Computed values

crystal & symmetry & method & result \\
\hline
orthorhombic GeZr$_{2}$TiO$_{8}$ & Cmm2 & hybrid DFT (HSE06) & ρ 5.308 g/cm³; ⟨d$_{NN}$⟩ 1.945 angstrom; lattice parameter a 6.603 angstrom; unit cell dimension b 6.610 angstrom; unit-cell parameter c 6.178 angstrom; Ge-site bond length averaged over the 6 nearest neighbours 1.918 angstrom \\
orthorhombic PbZn$_{3}$SeTe$_{3}$ & Pmm2 & DFT-PBEsol & directionally averaged hole effective mass (harmonic mean) 0.551 m_e \\